[r²SCAN] orthorhombic MgCd₆Te₇ (Imm2, #44), neutral Liᵢ center, 28-atom simulation cell: max. displacement of host atoms = 0.127 Å
[PBEsol] BaGa3, (10-11) film, about 7 Å thick: a = 7.188 Å, b-axis lattice constant = 15.32 Å, mean nearest-neighbour (NN) spacing = 2.838 Å, vertical distance between the top and bottom atoms = 6.110 Å